Computed values

compound; functional; remark; shortest distance to an Rh atom at the transition state of the lowest-barrier hop [angstrom]; height h at the TS of the most favorable hop, above the top atom of the clean surface [angstrom]; Bader charge at the saddle point of the lowest-barrier hop [e]; abs(μ_spin) on the adatom (Hirshfeld, easiest-hop saddle) [Bohr magnetons]
a single Si adatom on Rh(100); r²SCAN+rVV10; the program warned about an electronic state; 2.23; 1.81; 0.90; 0.00